Computed values

[r²SCAN] SrTeO3 (space group Ama2): theoretical density = 5.26 g/cm^3, ΔE vs. competing phases = 37 meV per atom, atomisation energy per atom = 4.59 eV/atom [experiment: SrTeO3 (phase not stated): density 4.82 g/cm³]
[r²SCAN] SrPdSi (space group P213, no. 198): theoretical density = 5.31 g/cm^3, ΔE vs. competing phases = -59 meV per atom, atomisation energy per atom = 4.33 eV/atom, Fermi-level density of states = 0.20 per eV per atom
[r²SCAN] Sc3Ru (space group I-42m, no. 121): theoretical density = 4.72 g/cm^3, ΔE vs. competing phases = 49 meV per atom, atomisation energy per atom = 4.93 eV/atom, Fermi-level density of states = 0.85 per eV per atom
[r2SCAN+rVV10] LiNbWO6 (space group R3, no. 146): theoretical density = 6.12 g/cm^3, ΔE vs. competing phases = 14 meV per atom, atomisation energy per atom = 6.37 eV/atom